formula & space group & case & method & remark & result \\
\hline
Ti$_{2}$GeC MAX phase & P6$_{3}$/mmc & - & r2SCAN + Boltzmann transport with electron-phonon scattering & this method missed its lab check & a-axis phonon-limited resistivity at 295 K 17.0 micro-ohm cm; phonon-limited electrical resistivity along c at 295 K 22.6 micro-ohm cm; phonon-limited ρ (295 K, from direction-averaged σ) 18.5 micro-ohm cm; EMFP at 295 K (ρλ product / phonon-limited resistivity) 6.75 nm \\
AlB2-type LuB$_{2}$ & - & - & RPBE + Boltzmann transport with electron-phonon scattering & the same calculation in r2SCAN missed its lab check & a-axis phonon-limited resistivity at 295 K 10.0 micro-ohm cm; phonon-limited electrical resistivity along c at 295 K 10.5 micro-ohm cm; phonon-limited ρ (295 K, from direction-averaged σ) 10.2 micro-ohm cm; EMFP at 295 K (ρλ product / phonon-limited resistivity) 10.6 nm \\
LaPt & Cmcm & axes a < c < b & RPBE + Boltzmann transport with electron-phonon scattering & the same calculation in r2SCAN missed its lab check & a-axis phonon-limited resistivity at 295 K 17.7 micro-ohm cm; phonon-limited electrical resistivity along b at 295 K 23.6 micro-ohm cm; phonon-limited electrical resistivity along c at 295 K 12.7 micro-ohm cm; phonon-limited ρ (295 K, from direction-averaged σ) 16.9 micro-ohm cm; EMFP at 295 K (ρλ product / phonon-limited resistivity) 7.03 nm \\
tetragonal SnP & - & - & r2SCAN with spin–orbit coupling + Boltzmann transport & the same calculation in r2SCAN missed its lab check & a-axis phonon-limited resistivity at 295 K 6.04 micro-ohm cm; phonon-limited electrical resistivity along c at 295 K 47.5 micro-ohm cm; directionally averaged electron-phonon resistivity at 295 K 8.52 micro-ohm cm \\
CrB-type ScSi & - & - & PBEsol + Boltzmann transport & the same calculation in r2SCAN missed its lab check & a-axis phonon-limited resistivity at 295 K 43.9 micro-ohm cm; phonon-limited electrical resistivity along b at 295 K 28.1 micro-ohm cm; phonon-limited electrical resistivity along c at 295 K 8.44 micro-ohm cm; directionally averaged electron-phonon resistivity at 295 K 17.0 micro-ohm cm \\
Re$_{3}$N & P$\bar{6}$m2 & - & RPBE + Boltzmann transport with electron-phonon scattering & the same calculation in r2SCAN missed its lab check & a-axis phonon-limited resistivity at 295 K 18.2 micro-ohm cm; phonon-limited electrical resistivity along c at 295 K 11.4 micro-ohm cm; phonon-limited ρ (295 K, from direction-averaged σ) 15.2 micro-ohm cm; EMFP at 295 K (ρλ product / phonon-limited resistivity) 5.71 nm \\
Ca$_{2}$Pd$_{3}$Ge & R$\bar{3}$m & - & r2SCAN + Boltzmann transport & this method missed its lab check & a-axis phonon-limited resistivity at 295 K 17.5 micro-ohm cm; phonon-limited electrical resistivity along c at 295 K 8.74 micro-ohm cm; directionally averaged electron-phonon resistivity at 295 K 13.1 micro-ohm cm \\
Ir & - & - & RPBE + Boltzmann transport with electron-phonon scattering & - & intrinsic (phonon-limited) resistivity ρ at 295 K 5.01 micro-ohm cm; EMFP at 295 K (ρλ product / phonon-limited resistivity) 7.53 nm \\
NiAs-type CuSn & P6$_{3}$/mmc & - & r2SCAN with spin–orbit coupling + Boltzmann transport & the same calculation in r2SCAN missed its lab check & a-axis phonon-limited resistivity at 295 K 5.53 micro-ohm cm; phonon-limited electrical resistivity along c at 295 K 7.34 micro-ohm cm; directionally averaged electron-phonon resistivity at 295 K 6.03 micro-ohm cm \\
A7 P & R$\bar{3}$m & - & RPBE + Boltzmann transport with electron-phonon scattering & without dispersion, so weakly bound layers or chains may lie too far apart & a-axis phonon-limited resistivity at 295 K 52.2 micro-ohm cm; phonon-limited electrical resistivity along c at 295 K 48.1 micro-ohm cm; phonon-limited ρ (295 K, from direction-averaged σ) 50.8 micro-ohm cm; EMFP at 295 K (ρλ product / phonon-limited resistivity) 7.58 nm \\
Ti2Rh & I4/mmm & - & RPBE + Boltzmann transport with electron-phonon scattering & the same calculation in r2SCAN missed its lab check & a-axis phonon-limited resistivity at 295 K 9.59 micro-ohm cm; phonon-limited electrical resistivity along c at 295 K 17.6 micro-ohm cm; phonon-limited ρ (295 K, from direction-averaged σ) 11.3 micro-ohm cm; EMFP at 295 K (ρλ product / phonon-limited resistivity) 13.3 nm \\
B32 LiZn & - & - & r2SCAN + Boltzmann transport & this method missed its lab check & intrinsic (phonon-limited) resistivity ρ at 295 K 7.27 micro-ohm cm; intrinsic (phonon-limited) resistivity ρ at 373 K 9.46 micro-ohm cm; intrinsic (phonon-limited) resistivity ρ at 673 K 17.7 micro-ohm cm \\
Ag$_{2}$ScAl & Fm$\bar{3}$m & - & r2SCAN with spin–orbit coupling + Boltzmann transport & the same calculation in r2SCAN missed its lab check & intrinsic (phonon-limited) resistivity ρ at 295 K 17.7 micro-ohm cm; intrinsic (phonon-limited) resistivity ρ at 373 K 22.6 micro-ohm cm; intrinsic (phonon-limited) resistivity ρ at 673 K 40.9 micro-ohm cm \\
C15 Al$_{2}$Y & - & - & r2SCAN + Boltzmann transport & this method missed its lab check & intrinsic (phonon-limited) resistivity ρ at 295 K 28.1 micro-ohm cm; intrinsic (phonon-limited) resistivity ρ at 373 K 36.1 micro-ohm cm; intrinsic (phonon-limited) resistivity ρ at 673 K 61.6 micro-ohm cm \\
Nb$_{2}$SnC MAX phase & - & - & r2SCAN with spin–orbit coupling + Boltzmann transport & the same calculation in r2SCAN missed its lab check & a-axis phonon-limited resistivity at 295 K 14.3 micro-ohm cm; phonon-limited electrical resistivity along c at 295 K 32.4 micro-ohm cm; directionally averaged electron-phonon resistivity at 295 K 17.6 micro-ohm cm \\
AuIn$_{2}$ & Fm$\bar{3}$m & - & r2SCAN + Boltzmann transport & this method missed its lab check & intrinsic (phonon-limited) resistivity ρ at 295 K 7.71 micro-ohm cm; intrinsic (phonon-limited) resistivity ρ at 373 K 9.79 micro-ohm cm; intrinsic (phonon-limited) resistivity ρ at 673 K 17.7 micro-ohm cm \\